DFT results

Task: estimate the ωB97M-V/SMD//B3LYP-D4 result for the first transition state in the aqueous cleavage of the Si-N bond of Si(NH2)3-NHSi(NH2)3 (a cluster model of silicon nitride) by water (3 further explicit waters, in pure water, associative path; at this point: Si-O forms).
Answer: bond order (Wiberg) of the Si–N linkage to the departing fragment 0.80, IAO charge on the central Si atom 1.73 e, IAO charge q(N) of the leaving atom -1.19 e and Wiberg bond index of the forming Si–O bond 0.18

Task: estimate the ωB97M-V/SMD//B3LYP-D4 result for the first intermediate in the aqueous cleavage of the Si-N bond of Si(SiH3)(NH2)2-NHSiH3 (a cluster model of silicon-rich nitride) by HF with H3O⁺ (3 further explicit waters, etchant at 1 mol/L, its parts already together, associative path; at this point: adduct).
Answer: bond order (Wiberg) of the Si–N linkage to the departing fragment 0.84, IAO charge on the central Si atom 1.41 e, IAO charge q(N) of the leaving atom -1.16 e and Wiberg bond index of the newly formed Si–F bond 0.46

Q: What does ωB97M-V/SMD//B3LYP-D4 give for the third transition state in the aqueous cleavage of the Si-N bond of Si(NHSiH3)(OSiH3)(OH)-NHSiH3 (a cluster model of silicon oxynitride) by water (3 further explicit waters, in pure water, associative path; at this point: Si-N breaks)?
A: The bond order (Wiberg) of the Si–N linkage to the departing fragment is 0.18, the IAO charge on the central Si atom is 1.84 e and the IAO charge q(N) of the leaving atom is -0.97 e.

Task: estimate the ωB97M-V/SMD//B3LYP-D4 result for the second intermediate in the aqueous cleavage of the Si-N bond of Si(NH2)3-NHSi(NH2)3 (a cluster model of silicon nitride) by F⁻ (3 further explicit waters, etchant at 1 mol/L, associative path; at this point: adduct).
Answer: bond order (Wiberg) of the Si–N linkage to the departing fragment 0.40, IAO charge on the central Si atom 1.75 e, IAO charge q(N) of the leaving atom -0.97 e and Wiberg bond index of the newly formed Si–F bond 0.47

Q: What does ωB97M-V/SMD//B3LYP-D4 give for the first transition state in the aqueous cleavage of the Si-N bond of Si(OH)3-NHSiH3 (a cluster model of silicon nitride) by water (helped by ethylenediamine) (3 further explicit waters, etchant at 1 mol/L, associative path; at this point: Si-O forms and H transfer)?
A: The bond order (Wiberg) of the Si–N linkage to the departing fragment is 0.74, the IAO charge on the central Si atom is 1.81 e, the IAO charge q(N) of the leaving atom is -1.19 e and the Wiberg bond index of the forming Si–O bond is 0.38.

Q: What does ωB97M-V/SMD//B3LYP-D4 give for the fourth transition state in the aqueous cleavage of the Si-N bond of Si(NH2)(OH)2-NH2 (a cluster model of silicon nitride) by HF with H3O⁺ (3 further explicit waters, etchant at 1 mol/L, its parts already together, associative path; at this point: Si-O breaks)?
A: The bond order (Wiberg) of the Si–N linkage to the departing fragment is 0.47, the IAO charge on the central Si atom is 1.91 e and the IAO charge q(N) of the leaving atom is -0.76 e.

Task: estimate the ωB97M-V/SMD//B3LYP-D4 result for the seventh transition state in the aqueous cleavage of the Si-N bond of Si(NH2)2F-NHSiH3 (a cluster model of silicon nitride) by F⁻ (6 further explicit waters, etchant at 1 mol/L, associative path; at this point: H transfer).
Answer: bond order (Wiberg) of the Si–N linkage to the departing fragment 0.49, IAO charge on the central Si atom 1.82 e and IAO charge q(N) of the leaving atom -1.03 e

Q: What does ωB97M-V/SMD//B3LYP-D4 give for the fourth transition state in the aqueous cleavage of the Si-N bond of Si(NH2)3-N(SiH3)2 (a cluster model of silicon nitride) by H2SO4 (3 further explicit waters, etchant at 1 mol/L, its parts already together, associative path; at this point: Si-O forms)?
A: The bond order (Wiberg) of the Si–N linkage to the departing fragment is 0.74, the IAO charge on the central Si atom is 1.76 e, the IAO charge q(N) of the leaving atom is -1.32 e and the Wiberg bond index of the forming Si–O bond is 0.06.

Task: estimate the ωB97M-V/SMD//B3LYP-D4 result for the first transition state in the aqueous cleavage of the Si-N bond of SiCl(OH)2-NHSiH3 (a cluster model of nitride with leftover Cl) by water (3 further explicit waters, in pure water, associative path; at this point: Si-O forms).
Answer: bond order (Wiberg) of the Si–N linkage to the departing fragment 0.81, IAO charge on the central Si atom 1.72 e, IAO charge q(N) of the leaving atom -1.19 e and Wiberg bond index of the forming Si–O bond 0.17

Task: estimate the ωB97M-V/SMD//B3LYP-D4 result for the first transition state for cleavage of the Si-N bond in the silicon nitride cluster model Si(OH)3-NHSiH3 by aqueous H2F3⁻ (3 further explicit waters, etchant at 1 mol/L, associative path; at this point: Si-F forms).
Answer: bond order (Wiberg) of the Si–N linkage to the departing fragment 0.54, IAO charge on the central Si atom 1.88 e, IAO charge q(N) of the leaving atom -0.96 e and Wiberg bond index of the forming Si–F bond 0.14

Task: estimate the ωB97M-V/SMD//B3LYP-D4 result for the fourth intermediate in the aqueous cleavage of the Si-N bond of Si(NH2)3-NH2 (a cluster model of silicon nitride) by water (helped by HF) (3 further explicit waters, etchant at 1 mol/L, associative path; at this point: adduct).
Answer: bond order (Wiberg) of the Si–N linkage to the departing fragment 0.69, IAO charge on the central Si atom 1.73 e, IAO charge q(N) of the leaving atom -0.99 e and Wiberg bond index of the newly formed Si–O bond 0.58

Q: What does ωB97M-V/SMD//B3LYP-D4 give for the third transition state in the aqueous cleavage of the Si-N bond of Si(NH2)2-NH in the ring Si(NH2)2NH(SiH2NH)2 (a cluster model of silicon nitride) by OH⁻ (3 further explicit waters, etchant at 1 mol/L, associative path; at this point: H transfer)?
A: The bond order (Wiberg) of the Si–N linkage to the departing fragment is 0.51, the IAO charge on the central Si atom is 1.71 e and the IAO charge q(N) of the leaving atom is -1.03 e.

Task: estimate the ωB97M-V/SMD//B3LYP-D4 result for the third transition state in the aqueous cleavage of the Si-N bond of SiH-NH at a corner of the cage Si4(NH)6, whose other corners bear H (a cluster model of silicon nitride) by F⁻ (3 further explicit waters, etchant at 1 mol/L, associative path; at this point: Si-N breaks).
Answer: bond order (Wiberg) of the Si–N linkage to the departing fragment 0.19, IAO charge on the central Si atom 1.58 e and IAO charge q(N) of the leaving atom -1.01 e

Q: What does ωB97M-V/SMD//B3LYP-D4 give for the sixth transition state in the aqueous cleavage of the Si-N bond of Si(NH2)3-NHSiH3 (a cluster model of silicon nitride) by water (helped by ethylenediamine) (3 further explicit waters, etchant at 1 mol/L, associative path; at this point: Si-N breaks)?
A: The bond order (Wiberg) of the Si–N linkage to the departing fragment is 0.17, the IAO charge on the central Si atom is 1.73 e and the IAO charge q(N) of the leaving atom is -0.99 e.

Q: What does ωB97M-V/SMD//B3LYP-D4 give for the third transition state in the aqueous cleavage of the Si-N bond of Si(NH2)2-NH in the ring Si(NH2)2NH(SiH2NH) (a cluster model of silicon nitride) by F⁻ (3 further explicit waters, etchant at 1 mol/L, associative path; at this point: Si-N breaks and H transfer)?
A: The bond order (Wiberg) of the Si–N linkage to the departing fragment is 0.31, the IAO charge on the central Si atom is 1.78 e and the IAO charge q(N) of the leaving atom is -0.99 e.

Task: estimate the ωB97M-V/SMD//B3LYP-D4 result for the second activated complex in the rupture of the Si–N bond of Si(NH2)2(OH)–NHSiH3 (a cluster mimicking silicon nitride) by H2F3⁻ in aqueous medium (3 further explicit waters, etchant at 1 mol/L, associative path; at this point: 2 H transfers).
Answer: bond order (Wiberg) of the Si–N linkage to the departing fragment 0.76, IAO charge on the central Si atom 1.82 e and IAO charge q(N) of the leaving atom -1.19 e

Q: What does ωB97M-V/SMD//B3LYP-D4 give for the first transition state in the aqueous cleavage of the Si-N bond of Si(NH2)2(OH)-NHSiH3 (a cluster model of silicon nitride) by water (helped by NH4⁺) (3 further explicit waters, etchant at 1 mol/L, associative path; at this point: Si-O forms and H transfer)?
A: The bond order (Wiberg) of the Si–N linkage to the departing fragment is 0.79, the IAO charge on the central Si atom is 1.78 e, the IAO charge q(N) of the leaving atom is -1.20 e and the Wiberg bond index of the forming Si–O bond is 0.16.

Task: estimate the ωB97M-V/SMD//B3LYP-D4 result for the third intermediate in the aqueous cleavage of the Si-N bond of SiF3-NHSiH3 (a cluster model of silicon nitride) by HF with H3PO4 (3 further explicit waters, etchant at 1 mol/L, its parts already together, associative path; at this point: adduct).
Answer: bond order (Wiberg) of the Si–N linkage to the departing fragment 0.45, IAO charge on the central Si atom 1.97 e, IAO charge q(N) of the leaving atom -0.94 e and Wiberg bond index of the newly formed Si–O bond 0.43

Q: What does ωB97M-V/SMD//B3LYP-D4 give for the second transition state in the aqueous cleavage of the Si-N bond of Si(NH2)F2-NH2 (a cluster model of silicon nitride) by F⁻ (3 further explicit waters, etchant at 1 mol/L, associative path; at this point: 2 H transfers)?
A: The bond order (Wiberg) of the Si–N linkage to the departing fragment is 0.74, the IAO charge on the central Si atom is 1.88 e and the IAO charge q(N) of the leaving atom is -1.03 e.

Task: estimate the ωB97M-V/SMD//B3LYP-D4 result for the first intermediate in the aqueous cleavage of the Si-N bond of Si(NH2)3-N(SiH3)2 (a cluster model of silicon nitride) by water (helped by NH4⁺) (3 further explicit waters, etchant at 1 mol/L, associative path; at this point: adduct).
Answer: bond order (Wiberg) of the Si–N linkage to the departing fragment 0.65, IAO charge on the central Si atom 1.70 e, IAO charge q(N) of the leaving atom -1.33 e and Wiberg bond index of the newly formed Si–O bond 0.55

Q: What does ωB97M-V/SMD//B3LYP-D4 give for the first transition state for cleavage of the Si-N bond in the silicon nitride cluster model Si(NH2)2F-NHSiH3 by aqueous H2PO4⁻ (3 further explicit waters, etchant at 1 mol/L, associative path; at this point: Si-O forms and H transfer)?
A: The bond order (Wiberg) of the Si–N linkage to the departing fragment is 0.81, the IAO charge on the central Si atom is 1.83 e, the IAO charge q(N) of the leaving atom is -1.18 e and the Wiberg bond index of the forming Si–O bond is 0.19.

Q: What does ωB97M-V/SMD//B3LYP-D4 give for the first intermediate along the Si–N bond-breaking pathway for Si(NH2)F2-N(SiH3)2 (SiN_x cluster model) + H3PO4 in water (3 further explicit waters, etchant at 1 mol/L, associative path; at this point: adduct)?
A: The bond order (Wiberg) of the Si–N linkage to the departing fragment is 0.74, the IAO charge on the central Si atom is 1.85 e, the IAO charge q(N) of the leaving atom is -1.32 e and the Wiberg bond index of the newly formed Si–O bond is 0.59.

Task: estimate the ωB97M-V/SMD//B3LYP-D4 result for the third transition state in the aqueous cleavage of the Si-N bond of Si(OH)3-N(SiH3)2 (a cluster model of silicon nitride) by two HF (3 further explicit waters, etchant at 1 mol/L, its parts already together, associative path; at this point: H transfer).
Answer: bond order (Wiberg) of the Si–N linkage to the departing fragment 0.58, IAO charge on the central Si atom 1.88 e and IAO charge q(N) of the leaving atom -1.22 e

Q: What does ωB97M-V/SMD//B3LYP-D4 give for the transition state of the first step of aqueous silicon–nitrogen bond cleavage by H2SO4 in the silicon nitride model compound Si(NHSiH3)2F–NHSiH3 (3 further explicit waters, etchant at 1 mol/L, its parts already together, associative path; at this point: Si-O forms and 2 H transfers)?
A: The bond order (Wiberg) of the Si–N linkage to the departing fragment is 0.56, the IAO charge on the central Si atom is 1.82 e, the IAO charge q(N) of the leaving atom is -0.96 e and the Wiberg bond index of the forming Si–O bond is 0.19.